DFT results

When BaPdAu2 (#166) is calculated with r2SCAN, the electrons per atom (filled shells, Ba 5p) is 6.0, the band centre from the Fermi level (filled shells, Ba 5p) is -13.85 eV, the electrons per atom (filled shells, Pd 4d) is 9.5, the band centre from the Fermi level (filled shells, Pd 4d) is -2.24 eV, the electrons per atom (filled shells, Au 5d) is 9.8 and the band centre from the Fermi level (filled shells, Au 5d) is -4.40 eV.